Calculated properties

DFT-HSE06 run on tetragonal LaMg4Ca3 (P4/mmm, no. 123), (110) slab, 8.3 Å slab (remark: doubtful: it includes the strain energy of another functional's geometry) finished: surface energy γ = 0.65 J m⁻²
optPBE-vdW run on cubic Po (Pm-3m, no. 221), (311) slab, 7.0 Å slab (remark: doubtful: it includes the strain energy of another functional's geometry) finished: surface energy γ = 0.36 J m⁻²